DFT results

We ran r2SCAN on BiCd2VO6 (space group Cmc21) and found that its formation enthalpy is -1.81 eV per atom.
When monoclinic Rb$_3$HfSbS$_2$ (space group No. 8) is calculated with r2SCAN+rVV10, the formation enthalpy is -1.14 eV per atom.
We ran r2SCAN+rVV10 on orthorhombic Pb$_6$MoO$_6$(BO$_3$)$_2$ (space group No. 63) and found that its formation enthalpy is -1.84 eV per atom.
We ran r2SCAN on tetragonal ScPd$_3$H$_2$ (space group No. 139) and found that its formation enthalpy is -0.56 eV per atom.
We ran r2SCAN on orthorhombic ScTiMo$_2$C$_4$ (space group No. 58) and found that its formation enthalpy is -0.54 eV per atom.
We ran r2SCAN on CsHg4P3 (space group P4/mmm) and found that its formation enthalpy is 0.07 eV per atom.
We ran r2SCAN+rVV10 on orthorhombic LiHgSI (space group No. 33) and found that its formation enthalpy is -0.81 eV per atom.
We ran r2SCAN on tetragonal BaAg$_2$GeS$_4$ (space group No. 121) and found that its formation enthalpy is -0.93 eV per atom.